Computed values

We ran GGA-PBEsol on a (001) slab of RbTiSe2 (about 8 Å thick (on the ordered crystal's own axes)) and found that its largest spin moment on one atom is 0.749 μB.
We ran EAM (force field) on Au5Ag2Cu (I4/mmm) and found that its shear modulus (Hill average) is 35.32 GPa, its Young's modulus (Hill average) is 97.92 GPa, its elastic constant C11 is 172.1 GPa, its elastic constant C12 is 135.8 GPa, its elastic constant C13 is 128.2 GPa and its elastic constant C33 is 165.4 GPa.
When a (110) film of Sc3AuAl2 (about 10 Å thick) is calculated with r²SCAN, the density of states within about 0.2 eV of the Fermi level is 0.754 states/eV per atom.
We ran r²SCAN+D3(BJ)-ATM on Na2InRhO4 (P2/m) and found that its calculated widest gap near the Fermi level is 1.572 eV and its calculated gap between filled and empty levels is 1.572 eV.
We ran r²SCAN on the (110) Ta4Nb4Mo surface (I4/mmm) (13.8 Å film) and found that its surface energy is 2.33 J/m2.
We ran HSE on the (11-20) V3WAl2C2 surface (P3m1) (7.3 Å film) (remark: doubtful: it includes the strain energy of another functional's geometry) and found that its surface energy is 2.93 J/m2.
When In3GaTe4 (R-3m) is calculated with r²SCAN, the formation energy is -0.35 eV/atom.
We ran BEEF-vdW on the (11-20) NbCuSe2 surface (P6_3mc) (3.5 Å film) and found that its calculated band gap is 0.00 eV.
We ran HSE on P on the As site (site 3 of 3) in La2Cu3AuAs4 (C222) (1 in 12) and found that its density of states within about 0.4 eV of the Fermi level is 0.141 states/eV per atom.
When the (110) YNb2Ru3 surface (P4/mmm) (4.4 Å film) is calculated with HSE12 (remark: doubtful: it includes the strain energy of another functional's geometry), the surface energy is 2.04 J/m2.
We ran r²SCAN-L on Cd3Mg2S4Se (Imm2) and found that its calculated band gap is 0.84 eV.
We ran GGA-PBEsol on Fe2CoPt3 (P2/m) and found that its volume is 13.3 Å³/atom.
We ran r²SCAN+D3(BJ)-ATM+SOC on Bi on the Sn site (site 3 of 3) in Sn4S4Se3Te (Cm) (1 in 8) (remark: doubtful: it includes the strain energy of another functional's geometry) and found that its substitution energy is 1.26 eV.
We ran rVV10 on a 2D form of WMoSSe3 (P2_1/m) (1 layer) and found that its calculated band gap is 1.51 eV.
We ran HSE on neutral Ta on the Al site in TaZnAl2 (P4/mmm) (32-atom cell) and found that its density of states within about 0.4 eV of the Fermi level is 0.307 states/eV per atom.
When As substituting for O in scheelite-type CaMoO4 (I41/a) (1 in 16) is calculated with MS0, the net spin moment of the cell is 1 μB and the largest spin moment on one atom is 0.305 μB.